{"compound": "La3Mg3Ru2", "space_group": "C2/m", "method": "r2SCAN", "mean Bader charge (La) [e]": 0.94, "mean Bader charge (Mg) [e]": 0.45, "mean Bader charge (Ru) [e]": -2.08}